Simulation summary

| formula | system | functional | remark | result |
|---|---|---|---|---|
| amorphous HfO2 with 6.7 OH groups/nm² | Si atom (bonded to 2 F, and to O of the surface) of intact adsorbed SiF2, adsorption density 0.84 nm⁻² | HSE06 ΔSCF on r2SCAN+rVV10 geometries | its lab check passed, but had no case like this; one small patch, and a learned potential made the glass | Si 2p3/2 core-level binding energy (CLBE, from the surface's pre-adsorption vacuum level, aligned to one measured peak) 106.83 eV |
| Si0.5Ge0.5(100)-2×1 with 1 ML of H (one on every dimer atom) | surface Si atom (bonded to 3 Ge, and to Zr of the adsorbate; 0.2 Å above the adsorbate-free surface's top heavy atom) beside the adsorbed product of the step Si-H* + ZrCp(NMe2)3 → Si-Zr(C5H5)(NMe2)2* + HNMe2, adsorption density 0.82 nm⁻² | r2SCAN ΔSCF on r2SCAN+rVV10 geometries | its lab check passed, but had no case like this; one random arrangement of the alloy; the product may have lower forms | Si 2p3/2 core-level binding energy (CLBE, from the surface's pre-adsorption vacuum level, aligned to one measured peak) 103.58 eV; ΔE_B(Si 2p3/2) relative to the substrate line -0.37 eV; Si 2p3/2 core-level shift excluding final-state screening, relative to the same line of the substrate -0.35 eV; final-state relaxation term in BE(Si 2p3/2) − BE(substrate Si 2p3/2) -0.02 eV |
| pristine CoSi2(111) terminated by a complete Si–Co–Si triple layer | surface Si atom (bonded to 3 Co and 3 Si, and to N of the adsorbate; level with the adsorbate-free surface's top heavy atom) beside intact adsorbed HNEtMe, adsorption density 0.91 nm⁻² | r2SCAN ΔSCF on r2SCAN+rVV10 geometries | its lab check passed, but had no case like this | binding energy of the Si 2p3/2 photoemission line (zero at the Fermi level, calibrated using one measured line) 99.44 eV; ΔE_B(Si 2p3/2) relative to the substrate line 0.05 eV; Si 2p3/2 core-level shift excluding final-state screening, relative to the same line of the substrate 0.09 eV; final-state relaxation term in BE(Si 2p3/2) − BE(substrate Si 2p3/2) -0.04 eV |
| clean Si(100)-p(2×2) with buckled dimers | surface Si atom (bonded to 3 Si, and to I of the adsorbate; 0.4 Å below the adsorbate-free surface's top heavy atom; one of 3 alike) beside intact adsorbed TiI4, adsorption density 0.85 nm⁻² | HSE06 ΔSCF on r2SCAN+rVV10 geometries | its lab check passed, but had no case like this; at best metastable, as a reacted form is lower; less sure, as electrons probably drifted into a level that the hole pulls down | Si 2p3/2 core-level binding energy (CLBE, from the surface's pre-adsorption vacuum level, aligned to one measured peak) 105.07 eV; ΔE_B(Si 2p3/2) relative to the substrate line 0.78 eV |
| hydroxylated monoclinic ZrO2(-111), with 4.5 bridging OH per nm² | Si atom (bonded to H and 3 C) of intact adsorbed SiHMe3, coverage 0.75 per nm² | r2SCAN ΔSCF on r2SCAN+rVV10 geometries | its lab check passed, but had no case like this | Si 2p3/2 core-level binding energy (CLBE, from the surface's pre-adsorption vacuum level, aligned to one measured peak) 105.45 eV |
| β-Si3N4(0001) with 6.0 NH2 and 6.0 NH per nm² | Si atom (in H8NSi3; bonded to 2 H and N, and to N of the surface) of the adsorbed product of the step N-H* + SiH3(NSi2H6) → N-SiH2(NSi2H6)* + H2, coverage 0.67 per nm² | r2SCAN ΔSCF on r2SCAN+rVV10 geometries | its lab check passed, but had no case like this; the product may have lower forms | Si 2p3/2 core-level binding energy (CLBE, from the surface's pre-adsorption vacuum level, aligned to one measured peak) 105.37 eV; ΔE_B(Si 2p3/2) relative to the substrate line 0.70 eV; Si 2p3/2 core-level shift excluding final-state screening, relative to the same line of the substrate 0.28 eV; final-state relaxation term in BE(Si 2p3/2) − BE(substrate Si 2p3/2) 0.42 eV |